tetragonal Li2ZnHfO4 (space group I-4, #82) / DFT-HSE06 / computed least direct gap 5.59 eV / density 5.57 g/cm³ / energy above competing phases 119 meV/atom
Pb2InNbO6 (space group R3) / DFT-HSE06 / computed least direct gap 3.89 eV
monoclinic K2Ga2Te3 (space group C2/m, #12) / r2SCAN+rVV10 / magnetic moment 0.00 μB/atom
Cr3N2 (space group I4/mmm), no spin / DFT-PBE / bulk modulus 289 GPa
rhombohedral CoThF6 (space group R-3, #148) / r2SCAN+U / density 5.25 g/cm³ / energy above competing phases 97 meV/atom
Sr2CdBeTe4 (space group I-42m) / r2SCAN+rVV10 / formation energy -1.13 eV/atom
trigonal KPtIO6 (space group P312, #149) / DFT-r2SCAN / volume 15.6 Å³/atom
orthorhombic SrBrCl (space group Pnma, #62) / DFT-PBE / formation energy -2.34 eV/atom
tetragonal Nb9Se (space group P4/nmm, #129), ISPIN = 1 / r2SCAN+rVV10 / density 8.33 g/cm³ / cohesive energy 6.55 eV/atom / states at Fermi level 1.07 per eV per atom
rhombohedral Pd3TeO6 (space group R-3m, #166) / HSE06+D3 / magnetic moment 0.00 μB/atom
rock-salt CdS (space group Fm-3m) / HSEsol / formation energy -0.66 eV/atom [lab value: CdS (hexagonal, P63mc): formation enthalpy -161.9 kJ/mol]
orthorhombic Ra5Mn2O9 (space group Imm2, #44) / r2SCAN+U / magnetic moment 0.00 μB/atom
tetragonal MnPt2Zn (space group P4/mmm, #123) / DFT-r2SCAN / computed band gap 0.00 eV
3R-silver nickelate (space group R-3m, #166) / r2SCAN+U / spin polarisation of a current along its best direction 0.0 % / largest altermagnetic splitting 0.00 eV / mean altermagnetic splitting 0.000 eV
tetragonal K2CuGaP2 (space group P4_2/m, #84) / DFT-HSE06 / magnetic moment 0.00 μB/atom
orthorhombic Cs2PdBi2 (space group Cmcm, #63) / DFT-PBE / density 6.07 g/cm³ / energy above competing phases -51 meV/atom / cohesive energy 2.45 eV/atom
rhombohedral LiYSe2 (space group R-3m, #166) / DFT-HSE06 / formation energy -1.91 eV/atom
tetragonal MgZnTe2 (space group I-42d, #122) / r2SCAN+rVV10 / density 4.66 g/cm³ / energy above competing phases 16 meV/atom / cohesive energy 2.89 eV/atom
Gd2S3 (space group P42/nmc) / DFT-PBE / density 5.89 g/cm³ / energy above competing phases 44 meV/atom / cohesive energy 5.37 eV/atom [lab value: Gd2S3 (phase not stated): density 6.1 g/cm³]
orthorhombic yttrium orthoaluminate (YAlO3) (space group Imma, #74) / DFT-HSE06 / computed band gap 6.02 eV
cubic Li2BaPbF6 (space group Fm-3m, #225) / DFT-r2SCAN / volume 12.1 Å³/atom
alpha-Hg3S2Cl2 / DFT-PBE / magnetic moment 0.00 μB/atom
tetragonal BeV2O6 (space group I4/mmm, #139) / r2SCAN+U / volume 22.7 Å³/atom
orthorhombic LaBi2 (space group Pnnm, #58) / r2SCAN+rVV10 / formation energy -0.89 eV/atom
rhombohedral LiLaSnP2 (space group R3m, #160) / DFT-r2SCAN / volume 23.7 Å³/atom
orthorhombic Y2Co2Al (space group Immm, #71) / DFT-r2SCAN / computed band gap 0.00 eV
monoclinic P3N3Br8Cl2 (space group Cm, #8) / r2SCAN+D4 / formation energy -0.31 eV/atom
orthorhombic Hf4Nb2O13 (space group Ima2, #46) / DFT-HSE06 / formation energy -3.28 eV/atom
cubic HfVF6 (space group Fm-3m, #225) / DFT-r2SCAN / largest atomic moment 2.25 μB / magnetisation 0.00 T / lead of parallel spins over the best other order -4 meV per magnetic atom
orthorhombic LiAgIn2Se4 (space group P222_1, #17) / r2SCAN+rVV10 / magnetic moment 0.00 μB/atom
Tl4Ca3Mn2S7 (space group P3m1) / DFT-r2SCAN / largest atomic moment 4.06 μB / magnetisation 0.00 T / lead of parallel spins over the best other order -260 meV per magnetic atom
hexagonal ThTa4C5 (space group P6_3/mmc, #194), ISPIN = 1 / DFT-r2SCAN / volume 12.2 Å³/atom